Q: What does DFT-LDA give for aluminum niobate (AlNbO4) in Cmmm, orthorhombic?
A: The bulk modulus B is 239 GPa.

Task: estimate the MACE-MPA-0 (machine-learned potential) result for ordered Si0.5Ge0.5S2 in P21, monoclinic.
Answer: bulk modulus B 25 GPa